Crystal	Symmetry	Case	expt.	Method	Remark	Result
tantalum platinum selenide TaPtSe<sub>4</sub>	C2/m	at a pressure of 2 GPa	-	DFT-LDA	-	DOS near E<sub>F</sub> (about ±0.2 eV) 0.570 states/eV per atom
SiPd	P6<sub>3</sub>/mmc	-	-	optB86b-vdW	-	DOS near E<sub>F</sub> (about ±0.2 eV) 0.508 states/eV per atom
magnesium	C2/m	-	-	GGA-PBEsol	doubtful	DOS near E<sub>F</sub> (about ±0.2 eV) 0.446 states/eV per atom; average Fermi velocity 8.948 10⁵ m/s
molybdenum cobalt sulfide Mo<sub>2</sub>CoS<sub>4</sub>	C2/m	+2% equibiaxial strain in (010)	-	GFN1-xTB (tight binding)	-	DOS near E<sub>F</sub> (about ±0.2 eV) 0.725 states/eV per atom; E<sub>strained</sub> − E<sub>unstrained</sub> 7.742 meV/atom; mean in-plane stress σ<sub>∥</sub> (positive = tensile) 3.749 GPa
tantalum platinum germanide TaPtGe	P4/nmm	at a pressure of 4 GPa	-	GGA-PBEsol	-	DOS near E<sub>F</sub> (about ±0.2 eV) 0.660 states/eV per atom
titanium hafnium silicide TiHfSi	P6<sub>3</sub>/mmc	-	-	GGA-PBEsol	doubtful	DOS near E<sub>F</sub> (about ±0.2 eV) 0.358 states/eV per atom
SrBaRu2O6	Fm-3m	at 4 GPa	-	r²SCAN	-	DOS near E<sub>F</sub> (about ±0.2 eV) 0.270 states/eV per atom; spin polarization near the Fermi level -57.90 %; maximum local spin moment 1.445 μ_B
Ti2Ru3Al3	P-4m2	-	-	GGA-PBE	-	DOS near E<sub>F</sub> (about ±0.2 eV) 0.502 states/eV per atom
barium phosphide BaP<sub>2</sub>	P6/mmm	-	-	DFT-LDA	-	DOS near E<sub>F</sub> (about ±0.2 eV) 0.455 states/eV per atom
Ta<sub>2</sub>Nb<sub>3</sub>C<sub>2</sub>N<sub>3</sub>	Amm2	(001)-plane biaxial strain: +3.6%, cell clamped out of plane	-	GGA-PBEsol	-	DOS near E<sub>F</sub> (about ±0.2 eV) 0.535 states/eV per atom; E<sub>strained</sub> − E<sub>unstrained</sub> 66.34 meV/atom; mean in-plane stress σ<sub>∥</sub> (positive = tensile) 25.18 GPa
manganese gallium nitride	Pm-3m	-	ordered moment 2.34 μB (cubic, for Mn, 4.2 K)	GGA-PBE	-	DOS near E<sub>F</sub> (about ±0.2 eV) 0.637 states/eV per atom; spin polarization near the Fermi level -27.49 %; maximum local spin moment 0.948 μ_B
Fe-Co-Ni compound Fe<sub>2</sub>CoNi	P4/mmm	+2% equibiaxial strain in (001)	-	WC	-	DOS near E<sub>F</sub> (about ±0.2 eV) 1.116 states/eV per atom; average Fermi velocity 2.636 10⁵ m/s; spin polarization near the Fermi level -74.03 %; maximum local spin moment 2.705 μ_B
titanium zirconium tantalum silicide TiZr<sub>2</sub>TaSi<sub>4</sub>	Pmmm	-	-	DFT-LDA	-	DOS near E<sub>F</sub> (about ±0.2 eV) 0.504 states/eV per atom
CrSi	P213	+1.5% uniaxial strain along [111], other dimensions held	-	GGA-PBE	-	DOS near E<sub>F</sub> (about ±0.2 eV) 1.057 states/eV per atom
NbVCSn	Pmm2	at a pressure of 10 GPa	-	r²SCAN	-	DOS near E<sub>F</sub> (about ±0.2 eV) 0.512 states/eV per atom
TaSiCSn	Pmm2	-	-	GGA-PBE	-	DOS near E<sub>F</sub> (about ±0.2 eV) 0.569 states/eV per atom; average Fermi velocity 3.618 10⁵ m/s